DFT results

Crystal & Theory & Remark & Reaction threshold energy from thermochemistry at 0 K [eV] \\
\hline
dissociative electron attachment to gas-phase MoFCl yielding MoCl⁻ + F & r²SCAN-D4//ωB97X-D3(BJ) & not checked against measurements; a ground state's spin is unsure & 3.95 \\